First-principles data

Q: What does PBE0-D3(BJ)//ωB97X-D3(BJ) give for the gas-phase dissociative ionization e⁻ + WO2I → WOI + O⁺ + 2 e⁻ (remark: not checked against measurements)?
A: The 0 K thermochemical threshold energy is 20.75 eV.

Q: What does PBE0-D3(BJ)//ωB97X-D3(BJ) give for electron-impact ion-pair formation from gas-phase Te(CF3)Cl producing TeCl⁻ and CF3⁺ (remark: not checked against measurements)?
A: The 0 K thermochemical threshold energy is 8.80 eV.

Q: What does B2GP-PLYP-D3(BJ)//ωB97X-D3(BJ) give for the electron-attachment-induced cleavage of vapor-phase CrOF4 into neutral CrF4 and the atomic oxygen anion (remark: not checked against measurements; the double hybrid and the other functionals disagree)?
A: The 0 K thermochemical threshold energy is 1.90 eV.

Q: What does r2SCAN-D4//ωB97X-D3(BJ) give for the gas-phase dissociative ionization e⁻ + InCl2(StBu) → InCl2⁺ + StBu + 2 e⁻ (remark: not checked against measurements)?
A: The 0 K thermochemical threshold energy is 11.01 eV.

Q: What does B2GP-PLYP-D3(BJ)//ωB97X-D3(BJ) give for the gas-phase dissociative ionization e⁻ + EtC≡CEt → CH3CH2CC⁺ (rearranged) + C2H5 + 2 e⁻ (parent molecule: 3-hexyne) (remark: this method's mean absolute error is over its lab check's limit)?
A: The 0 K thermochemical threshold energy is 13.13 eV.

Q: What does r2SCAN-D4//ωB97X-D3(BJ) give for the gas-phase reaction e + TiF2(OH)2 → OH⁺ + TiF2(OH) + 2e (remark: not checked against measurements)?
A: The 0 K thermochemical threshold energy is 17.72 eV.

Task: estimate the B2GP-PLYP-D3(BJ)//ωB97X-D3(BJ) result for the gas-phase dissociative electron attachment e⁻ + Hdmap → dmap + H⁻ (parent molecule: 1-dimethylamino-2-propanol, dmap: 1-dimethylamino-2-propoxyl radical) (remark: not checked against measurements).
Answer: 0 K thermochemical threshold energy 3.95 eV

Task: estimate the CCSD(T)//ωB97X-D3(BJ) result for the electron-attachment-induced cleavage of vapor-phase CHFCl2 into neutral CHCl2 and the atomic fluorine anion (remark: not checked against measurements).
Answer: 0 K thermochemical threshold energy 1.28 eV

Q: What does r2SCAN-D4//ωB97X-D3(BJ) give for the gas-phase reaction e + Hf(NCO) → Hf⁺ + NCO + 2e (remark: not checked against measurements; an atom's spin-orbit lowering may be too small)?
A: The 0 K thermochemical threshold energy is 11.77 eV.

Task: estimate the B2GP-PLYP-D3(BJ)//ωB97X-D3(BJ) result for the reaction ZrH2Cl(g) + e⁻ → ZrHCl⁻(g) + H(g) (remark: not checked against measurements; a structure keeps a stray imaginary mode).
Answer: 0 K thermochemical threshold energy 2.02 eV

Task: estimate the PBE0-D3(BJ)//ωB97X-D3(BJ) result for dissociative ionization of gas-phase SnCl2(CO) by electron impact to give SnCl(CO)⁺ + Cl + 2e⁻ (remark: not checked against measurements).
Answer: 0 K thermochemical threshold energy 10.78 eV

Q: What does PBE0-D3(BJ)//ωB97X-D3(BJ) give for the gas-phase dissociative ionization e⁻ + Nb(vinyl)F4 → NbF4⁺ + C2H3 + 2 e⁻ (remark: not checked against measurements)?
A: The 0 K thermochemical threshold energy is 10.84 eV.

Task: estimate the B2GP-PLYP-D3(BJ)//ωB97X-D3(BJ) result for the gas-phase dissociative ionization e⁻ + Ru(CO)(PMe3) → Ru(PMe3) + CO⁺ + 2 e⁻ (remark: not checked against measurements; a ground state's spin is unsure; spin-contaminated).
Answer: 0 K thermochemical threshold energy 16.84 eV

Q: What does ωB97M-V//ωB97X-D3(BJ) give for the gas-phase dissociative electron attachment e⁻ + HfCp(NMe2)2 → Hf(NMe2)2⁻ + Cp (remark: not checked against measurements)?
A: The 0 K thermochemical threshold energy is 4.26 eV.

Q: What does PBE0-D3(BJ)//ωB97X-D3(BJ) give for the gas-phase dissociative electron attachment e⁻ + AlMe3(NMe3) → AlMe2(NMe3) + CH3⁻ (remark: not checked against measurements)?
A: The 0 K thermochemical threshold energy is 3.59 eV.

Q: What does ωB97M-V//ωB97X-D3(BJ) give for the CF3CH + H⁺ + 2e⁻ channel in the electron ionization of gas-phase CF3CH2 (parent molecule: 2,2,2-trifluoroethyl radical) (remark: not checked against measurements)?
A: The 0 K thermochemical threshold energy is 18.25 eV.